First-principles data

Y<sub>4</sub>Si<sub>3</sub> (space group I-43d, No. 220), neutral vacant yttrium site (Va<sub>Y</sub>), supercell of 28 atoms
functional: vdW-DF
electronic density of states near the Fermi level (within about 0.4 eV): 0.544 states/eV per atom

PdTiGe (space group P-6m2, No. 187), (11-20) facet, thickness t = 10.6 Å
functional: GGA-PBEsol
workfunction: 4.5 eV

NbS<sub>2</sub> (space group P-6m2, No. 187), phosphorus incorporated on the sulfur sublattice (P<sub>S</sub>) (site 3 of 4), substituted fraction x = 1/24
functional: optPBE-vdW
electronic density of states near the Fermi level (within about 0.4 eV): 0.729 states/eV per atom

Ba<sub>4</sub>SbBr<sub>5</sub> (space group C2/m, No. 12), (0 1 0) facet, thickness t = 4.9 Å
functional: r2SCAN meta-GGA
surface energy γ: 0.3 J m⁻²